{"formula": "Ge4SeS3", "sg": "P-1", "case": "Li_Ge, an ordered alloy, on the 2i site with 3 S neighbours at a mean 2.44 Å", "xc": "r2SCAN+rVV10", "lithium Bader net charge at a total defect charge of -1 [e]": 0.89}